formula  space group  theory  result
Zn4Au2Cu5  C2/m  r2SCAN  Cu–Zn nearest-neighbor distance 2.55 Å; Cu–Au nearest-neighbor distance 2.60 Å
AlIrTiMg  F-43m  GW (G0W0 from r²SCAN)  calculated VBM–CBM gap 1.29 eV